Calculated properties

HfZr2TiO8 (space group C222), +3% biaxial strain in the (001) plane, other dimensions held; r2SCAN meta-GGA (remark: doubtful); directionally averaged hole effective mass (harmonic mean) 3.603 mₑ
B4N3P (space group P-43m); r2SCAN meta-GGA; directionally averaged hole effective mass (harmonic mean) 0.410 mₑ; Hill-averaged shear modulus GH 274.9 GPa; Young's modulus (Voigt–Reuss–Hill average) 627.1 GPa; C11 597.7 GPa; C12 137.0 GPa
zinc-blende CdSe (space group F-43m), +2% biaxial strain in the (001) plane, other dimensions held; r²SCAN+rVV10; directionally averaged hole effective mass (harmonic mean) 0.212 mₑ; strain energy per atom 7.473 meV atom⁻¹; mean in-plane stress (negative in compression) 2.080 GPa [measured: unstrained CdSe (P63mc): hole mass = 0.6 m_e (density-of-states)]
HfGeO4 (space group I41/a), +1.5% biaxial strain in the (001) plane; rev-vdW-DF2 (remark: doubtful); directionally averaged hole effective mass (harmonic mean) 4.755 mₑ